Ho/CdSe(0001) Schottky contact by r2SCAN with HSE06 band edges (remark: this method failed a lab check: a barrier's change between two contacts on one III–V crystal; this method failed a lab check: a barrier's change between two nitrides or other such compounds on Si or Ge; 4f levels left out) → Schottky barrier Φ_n -0.647 eV, Schottky barrier Φ_p 2.06 eV
I41/amd YSi2(001) on F-43m CdTe(110) by r2SCAN+rVV10 with HSE06 band edges (remark: this method failed a lab check: a barrier's change between two metals on one substrate) → Schottky barrier Φ_n 0.419 eV, Schottky barrier Φ_p 0.872 eV
Cmce FeSi2(110) contacted by R-3 Pd20Te7(01-12) by r2SCAN+rVV10 with HSE06 band edges (remark: this method failed a lab check: a barrier's change between two metals on one substrate) → Schottky barrier Φ_n 1.16 eV, Schottky barrier Φ_p 0.461 eV
I4/mmm Ba2ZnN2(110) contacted by Fm-3m Ag(111), fit 4 by r2SCAN+rVV10 with HSE06 band edges (remark: this method failed a lab check: a barrier's change between two metals on one substrate) → Schottky barrier Φ_n 0.183 eV, Schottky barrier Φ_p 1.00 eV
Fm-3m Al(100) on I-42d AgGaSe2(110) by r2SCAN+rVV10 with HSE06 band edges (remark: this method failed a lab check: a barrier's change between two metals on one substrate) → Schottky barrier Φ_n 0.214 eV, Schottky barrier Φ_p 1.17 eV; vs measured: Al on AgGaSe2: Schottky barrier for electrons = 0.55 eV (ideality factor above 3.6, IPEYS)
Fd-3m C(111) contacted by Pm-3m TmIn3(100), fit 3 by r2SCAN+rVV10 with HSE06 band edges (remark: this method failed a lab check: a barrier's change between two metals on one substrate; 4f levels left out) → Schottky barrier Φ_n 4.23 eV, Schottky barrier Φ_p 1.08 eV
Ni2Si/ZnS(001) Schottky contact by r2SCAN with HSE06 band edges (remark: this method failed a lab check: a barrier's change between two contacts on one III–V crystal; this method failed a lab check: a barrier's change between two nitrides or other such compounds on Si or Ge) → Schottky barrier Φ_n 1.30 eV, Schottky barrier Φ_p 2.06 eV
MoSi2N4 monolayer in contact with Os(0001) by r2SCAN+rVV10 with HSE06 band edges (remark: this method failed a lab check: a barrier's change between two contacts, against spectra) → Schottky barrier Φ_n 1.01 eV, Schottky barrier Φ_p 1.37 eV
Pnma Ca2Sn(100) contacted by I4_1/amd Sn(101) by r2SCAN+rVV10 with HSE06 band edges (remark: this method failed a lab check: a barrier's change between two metals on one substrate) → Schottky barrier Φ_n 0.386 eV, Schottky barrier Φ_p -0.00658 eV
Pbcm CaNb2O4(011) contacted by Fm-3m Cu(111) by r2SCAN+rVV10 with HSE06 band edges (remark: this method failed a lab check: a barrier's change between two metals on one substrate) → Schottky barrier Φ_n 1.75 eV, Schottky barrier Φ_p 0.343 eV
F-43m AlSb(110) contacted by P-62m Pd2Si(11-21) by r2SCAN+rVV10 with HSE06 band edges (remark: this method failed a lab check: a barrier's change between two metals on one substrate) → Schottky barrier Φ_n 0.989 eV, Schottky barrier Φ_p 0.565 eV
Pca2_1 ZrO2(100) contacted by Fm-3m Au(111), fit 4 by r2SCAN+rVV10 with HSE06 band edges (remark: this method failed a lab check: a barrier's change between two metals on one substrate) → Schottky barrier Φ_n 1.62 eV, Schottky barrier Φ_p 3.88 eV; vs measured: Au on ZrO2: Schottky barrier for electrons = 3.5 eV (ALD film on (100) Si, internal photoemission)
R-3 CaMgC2O6(21-34) contacted by Fm-3m TiN(100) by r2SCAN+rVV10 with HSE06 band edges (remark: this method failed a lab check: a barrier's change between two metals on one substrate) → Schottky barrier Φ_n 1.70 eV, Schottky barrier Φ_p 5.50 eV
monolayer MoSSe (S side down) on NiAl(110) by r2SCAN+rVV10 with HSE06 band edges (remark: this method failed a lab check: a barrier's change between two contacts, against spectra) → Schottky barrier Φ_n 0.507 eV, Schottky barrier Φ_p 1.44 eV
film of a-Ta2Zr2O9 on 4H-SiC by r2SCAN with hybrid band edges (remark: a learned potential made the glass; this method failed a lab check: barrier for electrons) → conduction-band offset ΔE_c (Ta2Zr2O9 minus 4H-SiC) 0.323 eV
R-3m B6O(01-12) contacted by Pm-3m FeNi3(110) by r2SCAN+rVV10 with HSE06 band edges (remark: this method failed a lab check: a barrier's change between two metals on one substrate) → Schottky barrier Φ_n 1.13 eV, Schottky barrier Φ_p 1.67 eV